Computed values

solid Gd(bipy)(S2CNEt2)3, molecular crystal in the P21/c structure, primitive cell of 4 formula units by r2SCAN-D4//rev-vdW-DF2 (remark: the same calculation in rev-vdW-DF2 missed its lab check on differences between like compounds) => magnitude of the static lattice energy (vibrations neglected) 245.9 kJ/mol, sublimation enthalpy at 298 K from the static energy with a −2RT correction 241.0 kJ/mol, D4 dispersion contribution to the static sublimation energy 140.2 kJ/mol
the sublimation Ba2(C9H19N4)4(s) → Ba2(C9H19N4)4(g) (C9H19N4 has SMILES CC(=CC(C)=NN(C)C)[N-]N(C)C), molecular crystal, space group P-1, 1 formula unit per primitive cell by r2SCAN-D4//rev-vdW-DF2 (remark: the same calculation in rev-vdW-DF2 missed its lab check on differences between like compounds) => magnitude of the static lattice energy (vibrations neglected) 201.0 kJ/mol, heat of sublimation at 298 K 197.7 kJ/mol, D4 dispersion contribution to the static sublimation energy 140.0 kJ/mol
solid Y(C12H22NO2)3 (C12H22NO2 has SMILES CCC(C=C([O-])C(C)(C)C)=NCCOC), hypothetical molecular crystal, P21/c, primitive cell containing 4 f.u., structure prototype: the Er analog by PBE0-D4//rev-vdW-DF2 (remark: the same calculation in rev-vdW-DF2 missed its lab check on differences between like compounds) => magnitude of the static lattice energy (vibrations neglected) 153.6 kJ/mol, sublimation enthalpy at 298 K from the static energy with a −2RT correction 148.6 kJ/mol, D4 dispersion contribution to the static sublimation energy 190.7 kJ/mol
solid Cr(C6H6FN)(CO)3 (C6H6FN has SMILES Nc1ccc(F)cc1), molecular crystal in the Pnma structure, primitive cell containing 4 formula units by PBE0-D4//rev-vdW-DF2 (remark: the same calculation in rev-vdW-DF2 missed its lab check on differences between like compounds) => magnitude of the static lattice energy (vibrations neglected) 119.6 kJ/mol, heat of sublimation at 298 K 113.0 kJ/mol, D4 dispersion contribution to the static sublimation energy 91.9 kJ/mol
solid Y(C10H10F7O2)3(bipy) (C10H10F7O2 has SMILES CC(C)(C)C(=O)C=C([O-])C(F)(F)C(F)(F)C(F)(F)F), hypothetical molecular crystal, P21/c, primitive cell containing 4 f.u., structure prototype: the Dy analog by r2SCAN+rVV10//rev-vdW-DF2 (remark: the same calculation in rev-vdW-DF2 missed its lab check on differences between like compounds) => magnitude of the static lattice energy (vibrations neglected) 219.1 kJ/mol, sublimation enthalpy at 298 K from the static energy with a −2RT correction 214.2 kJ/mol
solid Ga(C8H11N2)2(Me) (C8H11N2 has SMILES CC(C)N=Cc1ccc[n-]1), hypothetical molecular crystal, P21/c, primitive cell containing 8 f.u., structure prototype: the Al analog by PBE0-D4//rev-vdW-DF2 (remark: the same calculation in rev-vdW-DF2 missed its lab check on differences between like compounds) => magnitude of the static lattice energy (vibrations neglected) 125.6 kJ/mol, sublimation enthalpy at 298 K from the static energy with a −2RT correction 120.7 kJ/mol, D4 dispersion contribution to the static sublimation energy 127.2 kJ/mol
sublimation Cu4(C6H14PSe2)4(s) → Cu4(C6H14PSe2)4(g) (C6H14PSe2 has SMILES CC(C)P(=[Se])([Se-])C(C)C), molecular crystal in the P21/c structure, primitive cell of 4 formula units by rev-vdW-DF2 (remark: this method missed its lab check on differences between like compounds; this functional's sublimation energies depend on the pseudopotentials) => magnitude of the static lattice energy (vibrations neglected) 234.6 kJ/mol, sublimation enthalpy at 298 K from the static energy with a −2RT correction 229.7 kJ/mol, rigid-molecule static sublimation energy (in-crystal molecular geometry) 250.9 kJ/mol, molecular relaxation energy (gas-phase minimum minus isolated molecule at its crystal geometry) -16.3 kJ/mol
solid Tb(C5Me5)2(allyl), molecular crystal in the I-4 structure, primitive cell of 4 formula units by PBE0-D4//rev-vdW-DF2 (remark: the same calculation in rev-vdW-DF2 missed its lab check on differences between like compounds) => magnitude of the static lattice energy (vibrations neglected) 106.3 kJ/mol, sublimation enthalpy at 298 K from the static energy with a −2RT correction 101.3 kJ/mol, D4 dispersion contribution to the static sublimation energy 121.3 kJ/mol
solid LiMg(hmds)3, molecular crystal, space group P-1, 2 formula units per primitive cell by r2SCAN-D4//rev-vdW-DF2 (remark: the same calculation in rev-vdW-DF2 missed its lab check on differences between like compounds) => magnitude of the static lattice energy (vibrations neglected) 128.4 kJ/mol, sublimation enthalpy at 298 K from the static energy with a −2RT correction 123.4 kJ/mol, D4 dispersion contribution to the static sublimation energy 98.9 kJ/mol
solid Eu(diglyme)(hfac)3, molecular crystal, space group P21/c, 4 formula units per primitive cell, an ordered model of a disordered crystal by rev-vdW-DF2 (remark: this method missed its lab check on differences between like compounds; this functional's sublimation energies depend on the pseudopotentials) => magnitude of the static lattice energy (vibrations neglected) 152.2 kJ/mol, sublimation enthalpy at 298 K from the static energy with a −2RT correction 147.3 kJ/mol, rigid-molecule static sublimation energy (in-crystal molecular geometry) 171.9 kJ/mol, molecular relaxation energy (gas-phase minimum minus isolated molecule at its crystal geometry) -19.7 kJ/mol
solid Cr(py)(CO)3, molecular crystal in the P21/c structure, primitive cell of 4 formula units by PBE0-D4//rev-vdW-DF2 (remark: the same calculation in rev-vdW-DF2 missed its lab check on differences between like compounds) => magnitude of the static lattice energy (vibrations neglected) 99.2 kJ/mol, heat of sublimation at 298 K 92.8 kJ/mol, D4 dispersion contribution to the static sublimation energy 83.7 kJ/mol
solid Fe(C11H5F6N3)(hfac)2 (C11H5F6N3 has SMILES FC(F)(F)c1cc(C(F)(F)F)nc(-c2ccccn2)n1), molecular crystal in the P21/c structure, primitive cell of 4 formula units by r2SCAN-D4//rev-vdW-DF2 (remark: the same calculation in rev-vdW-DF2 missed its lab check on differences between like compounds) => magnitude of the static lattice energy (vibrations neglected) 160.8 kJ/mol, sublimation enthalpy at 298 K from the static energy with a −2RT correction 155.8 kJ/mol, D4 dispersion contribution to the static sublimation energy 96.8 kJ/mol